bare β-Ga2O3(010), reaction Ga* + WCl6(g) → [1 W in Ga's place, with 3 Cl adsorbed]* + GaCl3(g) at a top Ga atom (originally bonded to 3 O), 1.37 nm² cell; RPBE//r2SCAN+rVV10 (remark: not checked against measurements; the surface is metastable, as it has a lower form); conversion-step reaction energy (negative = exothermic): -5.80 eV
bare bixbyite In2O3(111) surface, reaction In* + HfCl4(g) → [1 Hf in In's place, with 1 Cl adsorbed]* + InCl3(g) at a top In atom (originally bonded to 5 O), A = 1.78 nm² per surface cell; rev-vdW-DF2//r2SCAN+rVV10 (remark: not checked against measurements); conversion-step reaction energy (negative = exothermic): -1.97 eV
NiO (100) surface, no adsorbates, reaction Ni* + BF3(g) → [1 B in Ni's place, with 1 F adsorbed]* + NiF2(g) at a top Ni atom (originally bonded to 5 O), A = 1.38 nm² per surface cell; ωB97M-V//r2SCAN+rVV10 (remark: not checked against measurements); conversion-step reaction energy (negative = exothermic): 3.20 eV
clean wurtzite ZnO(10-10) surface, reaction Zn* + HfCl4(g) → [1 Hf in Zn's place, with 2 Cl adsorbed]* + ZnCl2(g) at a top Zn atom (originally bonded to 3 O), A = 1.34 nm² per surface cell; RPBE//r2SCAN+rVV10 (remark: not checked against measurements); conversion-step reaction energy (negative = exothermic): -2.18 eV
clean hexagonal La2O3(0001) surface, reaction La* + SnCl4(g) → [1 Sn in La's place, with 1 Cl adsorbed]* + LaCl3(g) at a top La atom (originally bonded to 6 O), A = 1.20 nm² per surface cell; ωB97M-V//r2SCAN+rVV10 (remark: not checked against measurements); conversion-step reaction energy (negative = exothermic): 0.58 eV
bare bixbyite Sc2O3(111) surface, reaction Sc* + TiCl4(g) → [1 Ti in Sc's place, with 1 Cl adsorbed]* + ScCl3(g) at a top Sc atom (originally bonded to 5 O), A = 1.67 nm² per surface cell; r2SCAN+rVV10 (remark: not checked against measurements); conversion-step reaction energy (negative = exothermic): -0.91 eV
Cu2O (111) surface, no adsorbates, reaction Cu* + AlCl3(g) → [1 Al in Cu's place, with 2 Cl adsorbed]* + CuCl(g) at a top Cu atom (originally bonded to 1 O), A = 1.24 nm² per surface cell; RPBE//r2SCAN+rVV10 (remark: not checked against measurements; a state may be metastable); conversion-step reaction energy (negative = exothermic): -0.59 eV
bare (0001) surface of α-Al2O3, reaction Al* + TiCl4(g) → [1 Ti in Al's place, with 1 Cl adsorbed]* + AlCl3(g) at a top Al atom (originally bonded to 3 O), A = 1.37 nm² per surface cell; RPBE//r2SCAN+rVV10 (remark: not checked against measurements); conversion-step reaction energy (negative = exothermic): -0.77 eV